Computed values

Pr-doped polar orthorhombic ZrO₂ (Pca2₁) with Pr on 6.25% of cation sites and charge-compensating vacancies on 1.56% of O sites, zero stress, single Zr₃₀Pr₂O₆₃ SQS cell, homogeneous polarization switching with polar and spacer layers interchanged; r²SCAN+rVV10 (remark: 4f levels left out); volume per cation site (TS) 34.54 Å3; computed band gap (at the transition state) 3.94 eV
non-polar orthorhombic (Pbcn) Hf0.5Zr0.5O2 with Al on 6.25% of the cation sites and F on 3.12% of the anion sites, stress-free, one quasi-random Hf15Zr15Al2O62F2 cell; r²SCAN+rVV10; effective coordination of Al atoms 5.9; mean bond distance of Al to its bonded neighbours 1.926 Å; effective coordination of Hf atoms 5.7; mean bond distance of Hf to its bonded neighbours 2.074 Å; effective coordination of Zr atoms 5.7; mean bond distance of Zr to its bonded neighbours 2.094 Å